DFT results

At the r2SCAN+rVV10 level, the reaction Hf(NMe2)4 → C8H23HfN4* + H* (by C-H scission; Hf(NMe2)4 = tetrakis(dimethylamido)hafnium) at a full inhibitor layer of aniline (bound by aniline → aniline*; 1.8 per nm²), less one molecule per cell, on bare Pt(111) (1.67 nm² cell) shows a reacting C-H distance at the transition state of 1.65 Å, a reacting H-Pt distance at the transition state of 1.64 Å and a reacting C-Pt distance at the transition state of 3.08 Å.

At the DD-PBE0 level, the N_O defect in a-In-Zn-O (In/Zn = 1/2) (at an O site originally bonded to Zn at 1.95 Å, Zn at 2.03 Å, In at 2.12 Å, In at 2.51 Å) (remark: a learned potential made the glass; not checked against measurements, and a related check on crystals missed; a single hole may be bound too weakly; one site in one model) shows a (0/-) acceptor level below the conduction band of 0.70 eV and a (0/-) acceptor level above the valence band of 2.21 eV.

According to ωB97M-V/C-PCM//B3LYP-D4, the Si(OH)3-OAs(OH)2 + HF2⁻ reaction in water (Si–O cleavage, cluster model of arsenic-doped oxide) (3 further explicit waters, etchant at 1 mol/L, associative path) (remark: this method missed its lab check) has a relative free energy of the product complex (PC) at 25 °C, with the sum of the isolated reactants set to zero of -6.7 kJ/mol.

According to RPBE, a B-for-Si substitution in B20 cobalt monosilicide (remark: not checked against measurements) has a lowest eigenvalue of the elastic dipole tensor (positive for lattice expansion) of -8.8 eV, a second-largest principal component of the elastic dipole tensor (positive if the defect expands the lattice) of -5.2 eV and a largest eigenvalue of the defect force-dipole tensor (positive when the defect expands the lattice) of -5.2 eV.

According to HSE06 + Boltzmann transport with a constant relaxation time, Hf6PtAl2 (P-62m, hexagonal) (r2SCAN structure) (remark: the same calculation in r2SCAN missed its lab check on Hall coefficients for a constant mean free path; so anisotropic that a polycrystal's value can lie far from the mean) has an initial slope dρ_H/dB of the ordinary Hall resistivity for B ∥ a at 295 K (negative if electron-like) of -3.00 ×10⁻¹⁰ m³/C, a low-field ordinary RH (295 K, H ∥ c) of 15.2 ×10⁻¹⁰ m³/C and a directionally averaged low-field Hall coefficient R0 at T = 295 K of 3.08 ×10⁻¹⁰ m³/C.

According to r2SCAN + Boltzmann transport, CsCl-type RhAl(110) with one S adatom per surface cell (100 Å² surface cell) (remark: this method missed its lab check on pure metals; a wider cell would probably scatter more) has a diffusivity of surface scattering, 1 - p (0 if perfectly specular) of 0.319, a surface-scattering contribution to the resistivity–thickness product per surface, thick-film limit, averaged over current directions of 9.03 μΩ cm nm, a resistivity increase due to surface scattering times film thickness, per surface, for thick films carrying current along [001] of 10.28 μΩ cm nm, a resistivity increase due to surface scattering times film thickness, per surface, for thick films carrying current along [1-10] of 7.84 μΩ cm nm, a diffuse scattering cross section per defect of 21.8 Å² and a Δ(ρt) relative to the clean surface, per defect per nm² of 6.16 μΩ cm nm.

According to rev-vdW-DF2, CH_ads on molybdenum (321) has a net adsorbate charge (Bader partitioning of the electron density) of -1.01 e, a work-function difference between the surface with and without the adsorbate, one adsorbate per 1.11 nm² of -0.07 eV and a harmonic ν_max of the adsorbate of 2891 cm-1.

At the r2SCAN+rVV10 level, one triplet O2 molecule in amorphous Al2SiO5 (at one cell's bottleneck, in a ring of 3 Al, 3 Si and 6 O atoms, centred 1.58 Å from the nearest atom of the undisturbed glass, closest contact O to O 2.38 Å, at the transition state) (remark: a learned potential made the glass; bonds of the glass change; the search can miss sites where the gas takes an electron or reacts) shows a harmonic vibrational frequency of the guest's highest mode with the glass atoms frozen of 1540 cm-1, a 2nd highest harmonic frequency from the guest-only partial Hessian of 330 cm-1, a 3rd highest harmonic frequency from the guest-only partial Hessian of 300 cm-1, a 4th highest harmonic frequency from the guest-only partial Hessian of 270 cm-1 and a 5th highest harmonic frequency from the guest-only partial Hessian of 260 cm-1.

At the r2SCAN+rVV10//rev-vdW-DF2 level, C6H6 adlayer on the Si-terminated MoSi2(112) surface (tetragonal phase) (1.24 nm² cell) (remark: not checked against measurements; the surface itself rearranges; a forced packing, past saturation) shows a mean energy of adsorption per adsorbed species at 3.2 nm⁻² (more negative = stronger binding, zero = unbound) of 0.83 eV.

At the scalar-relativistic r2SCAN level, the cobalt–hafnium neutral-atom pair in isolation (lowest electronic state found, spin-unrestricted) shows a difference between the numbers of majority- and minority-spin electrons at 1.4 Å of 1, a difference between the numbers of majority- and minority-spin electrons at 1.5 Å of 1, a difference between the numbers of majority- and minority-spin electrons at 1.6 Å of 1 and a difference between the numbers of majority- and minority-spin electrons at 1.8 Å of 1.

According to HSE06 on r2SCAN+rVV10 geometries, rocksalt-structured AlN with 25% of its cation sites taken by Zn and 25% by Ti (stress-free, one quasi-random Al24Zn12Ti12N48 cell) (remark: this method missed its lab check) has a computed energy band gap (counting any defect levels) of 1.99 eV.

At the PBEsol (partly with r2SCAN force constants) + T-matrix and Boltzmann transport level, a Na-for-Ga substitution in ZB gallium arsenide (charge -2, no free-carrier scattering, 1e20 defects/cm³) (remark: the same calculation in r2SCAN missed its lab check on dopants that give free carriers; the defect's scattering is probably a little low; rough, as an atom is too loosely held to be harmonic) shows a lattice contribution to thermal conductivity at 300 K including boundary scattering with Lb = 20 nm of 4.53 W m-1 K-1, a lattice contribution to thermal conductivity at 300 K including boundary scattering with Lb = 100 nm of 7.87 W m-1 K-1 and a lattice contribution to thermal conductivity at 300 K including boundary scattering with Lb = 1000 nm of 11.5 W m-1 K-1.

According to r2SCAN+rVV10 with HSE06 band edges, an interstitial Mg atom in ordered InAs0.25P0.75 (P-43m, cubic) (an ordered alloy, with the pure elements as reservoirs) (remark: a lower state may be missing; not checked against measurements) has a formation energy ΔEf with the Fermi level at the center of the bandgap of -0.05 eV and a favored charge state for the Fermi level at the gap center of 2 e.

According to transition-state theory on r2SCAN+rVV10, the reaction Mo(NtBu)2(NMe2)2 → Mo(NtBu)(NMe2)2* + NtBu* (Mo(NtBu)2(NMe2)2 = bis(tert-butylimido)bis(dimethylamido)molybdenum) at a full inhibitor layer of ethanol (bound by EtOH → C2H5O* + ½ H2; 6.7 per nm²) on clean W(110) (1.48 nm² cell, gas at 10 Pa) (remark: not checked against measurements; a structure isn't fully relaxed; from a constrained structure, not a true saddle; its electronic state is in doubt; the final products' energy is unknown; the inhibitors move aside, over an unknown barrier; with estimated vibrations) has a log10 of the net rate per site in s⁻¹ at 150 °C, ignoring competing reactions of -89.8, a log10 of the net rate per site in s⁻¹ at 250 °C, ignoring competing reactions of -73.9 and a log10 of the net rate per site in s⁻¹ at 350 °C, ignoring competing reactions of -63.1.

According to r2SCAN+rVV10, an Au(110) substrate with a pseudomorphic Re coating (1 monolayer) (remark: includes a change of the substrate itself; a form with a torn or sheared substrate is lower) has an E_vac − EF of 4.80 eV, a d_min between first-ML atoms and substrate Au of 2.66 Å, a net Bader charge per atom of the first layer of 0.46 e, a magnitude of the topmost atomic layer's Hirshfeld magnetic moment per atom (spin only) of 1.09 Bohr magnetons and a top-layer d-band centroid relative to the Fermi energy of -0.96 eV.

At the PBE0-D3(BJ) level, the gas-phase reaction SeCl(NiPr2) → SeCl + NiPr2 (remark: not checked against measurements) shows a BDE at 298 K of 224.3 kJ/mol and an entropy of reaction at 298 K and 1 bar of 177 J/(mol K).

According to LAK on r2SCAN geometries, an O atom (bonded to 2 Ga and 1 Zn at 1.81 to 2.05 Å) in amorphous InGaZnO4 with a low mass density of 5.24 g cm⁻³ (defect-free, quenched sample 3) (remark: such values missed their lab check; a learned potential made the glass) has a ¹⁷O quadrupole coupling constant (C_Q) of 5.10 MHz.

At the r2SCAN + transition-state theory with r2SCAN vibrations level, LaSi2 (I41/amd) (0.2 at.% excess Si) (remark: this method missed its lab check on diffusion in compounds; leaves out a mechanism that could be faster; a lower path may exist) shows an Ea of the formula-unit net-transport diffusivity (not tracer) at 300 °C, ∥ c of 2.97 eV, a lg(D∥c/(cm²/s)) for net, non-tracer transport of complete formula units, T = 100 °C of -41.2, a lg(D∥c/(cm²/s)) for net, non-tracer transport of complete formula units, T = 300 °C of -27.2, a lg(D∥c/(cm²/s)) for net, non-tracer transport of complete formula units, T = 400 °C of -23.3, a frequency factor D0 for net mass transport of complete formula units along [001], not tracer diffusion of 0.09 cm²/s and a c-axis activation volume for net diffusive transport of whole formula units (not tracer diffusion) of 1.51 atomic volumes.

At the RPBE ΔSCF on r2SCAN+rVV10 geometries level, a surface Ir atom (bonded to 9 Ir, and to O of the adsorbate; level with the adsorbate-free surface's top heavy atom) beside reacted WOCl4 (split into Cl3OW (on Ir) and Cl (on Ir)) on clean Ir(111) (coverage 0.98 per nm²) (remark: its lab check passed, but had no case like this; other products may be lower) shows a binding energy of the Ir 4f7/2 photoemission line (zero at the Fermi level, calibrated using one measured line) of 60.72 eV and an Ir 4f7/2 binding energy shift relative to the substrate peak of -0.09 eV.

According to r2SCAN with semicore states, an O atom (bonded to 4 In at 2.15 to 2.28 Å) in amorphous 5:1:3 indium-gallium-zinc oxide (defect-free, quenched sample 3) (remark: such values missed their lab check; a learned potential made the glass) has a ¹⁷O quadrupole coupling constant (C_Q) of 0.86 MHz.

According to transition-state theory on r2SCAN+rVV10, tricarbonyl(1,3-cyclohexadiene)ruthenium adsorbed on non-crystalline TiO2 with 4.1 surface OH groups per square nanometer (1.46 nm² cell) (remark: not checked against measurements; one patch of a glass that a learned potential made) has an Arrhenius Ea for molecular desorption at 250 °C of 0.82 eV, a base-10 logarithm of the Arrhenius A factor for non-dissociative desorption in s⁻¹ at 250 °C of 18.1, a log10(k_des/s⁻¹) for molecular desorption at 150 °C of 8.3, a log10(k_des/s⁻¹) for molecular desorption at 250 °C of 10.2, a log10(k_des/s⁻¹) for molecular desorption at 350 °C of 11.5 and a log10(k_des/s⁻¹) for molecular desorption at 450 °C of 12.3.

According to scalar-relativistic r2SCAN, the strontium–platinum neutral-atom pair in isolation (lowest electronic state found, spin-unrestricted) has a ⟨S**2⟩ at r = 1.4 Å of 0.00, a ⟨S**2⟩ at r = 1.5 Å of 0.00, a ⟨S**2⟩ at r = 1.6 Å of 0.00, a ⟨S**2⟩ at r = 1.8 Å of 0.00, a ⟨S**2⟩ at r = 2 Å of 0.00 and a ⟨S**2⟩ at r = 2.2 Å of 0.00.

According to ωB97M-V//ωB97X-D3(BJ), the reaction BH2(NH2)(g) + e⁻ → BH2⁺(g) + NH2(g) + 2e⁻ (remark: not checked against measurements) has a thermodynamic threshold (T = 0 K) of 14.27 eV.

According to LAK + Boltzmann transport with a constant mean free path, NiAs-type lanthanum monoiodide (r2SCAN structure) (remark: the same calculation in r2SCAN missed its lab check; the structure isn't fully relaxed; without dispersion, so weakly bound layers or chains may lie too far apart; so anisotropic that a polycrystal's value can lie far from the mean) has an initial slope dρ_H/dB of the ordinary Hall resistivity for B ∥ a at 295 K (negative if electron-like) of -7.14 ×10⁻¹⁰ m³/C, a low-field ordinary RH (295 K, H ∥ c) of -8.18 ×10⁻¹⁰ m³/C and a directionally averaged low-field Hall coefficient R0 at T = 295 K of -7.49 ×10⁻¹⁰ m³/C.

According to r2SCAN, B at the (10-12)[1-210] symmetric tilt grain boundary in hcp Ru (most stable site, one solute atom per 0.69 nm²) has a nearest Ru neighbor distance of the B solute of 2.03 Å, a Bader charge of the B solute of -0.11 e and a volume of the Voronoi polyhedron around the B solute of 9.4 Å^3.

According to LDA, wurtzite AlN with Dy on 25% of the cation sites (stress-free, one quasi-random Al36Dy12N48 cell) has a κ⊥ (static, perpendicular to c, fixed strain) of 10.11 and a static dielectric tensor component ε33 at fixed strain of 12.72.

According to ωB97M-V//ωB97X-D3(BJ), gaseous SiH2Me2 (name: dimethylsilane) (remark: not checked against measurements) has a vertical ionisation energy (VIE) of 11.11 eV and an adiabatic ionization energy of 9.98 eV.

At the optB88-vdW//rev-vdW-DF2 level, TiCp(NH)Cl adsorbed on N/Ti-terminated TiN(100) (remark: the same calculation in rev-vdW-DF2 missed its lab check) shows an energy of formation from Ti(s), CH4(g), HCl(g), NH3(g) and H2(g) of 0.67 eV.

According to HSE06, interstitial H near the interface of SiO2 on Si(001) under 1.5% biaxial compression (8.3 Å into the Si from interface 1, bonded to 2 Si at charge +1, bonded to 1 Si at charge -1) (remark: one site in one model; shallow levels aren't counted) has a ground-state charge state in the p-type limit (EF at the Si VBM) of 1 e and an equilibrium charge state at EF = EC in Si of -1 e.

At the rev-vdW-DF2 level, the reaction CH3CC* → CH2CC* + H* on Co(0001) shows a transition-state C–H bond length for the bond being broken of 1.58 Å, a magnitude of the imaginary frequency at the transition state in the rigid-slab approximation of 952 cm-1, a net Bader charge of the adsorbate at the transition state of -0.86 e and a zero-point energy contribution to the forward activation barrier of -0.16 eV.

According to transition-state theory on optB88-vdW//r2SCAN+rVV10, the reaction O-[C5H15N2Si]* + Ru(EtCp)2 → O-Ru(EtCp)* + [C5H15N2Si]EtCp (Ru(EtCp)2 = bis(ethylcyclopentadienyl)ruthenium) at a full inhibitor layer of tris(dimethylamino)(methyl)silane (bound by SiMe(NMe2)3 + H* → SiC5H15N2* + C2H7N; 0.7 per nm²) on SiOCH, modeled as methylated amorphous SiO2 with 2.8 Si-CH3 and 1.4 OH per nm² (1.45 nm² cell, gas at 10 Pa) (remark: not checked against measurements; from a constrained structure, not a true saddle; one patch of a glass that a learned potential made; the final products' energy is unknown; the slab may have a lower form; with estimated vibrations) has a log10 of the net rate per site in s⁻¹ at 150 °C, ignoring competing reactions of -40.0, a log10 of the net rate per site in s⁻¹ at 250 °C, ignoring competing reactions of -32.6 and a log10 of the net rate per site in s⁻¹ at 350 °C, ignoring competing reactions of -27.5.

According to r2SCAN-D4//ωB97X-D3(BJ), the gas-phase dissociative ionization e⁻ + ZnF(NH2) → Zn(NH2) + F⁺ + 2 e⁻ (remark: not checked against measurements) has a thermodynamic threshold (T = 0 K) of 22.86 eV.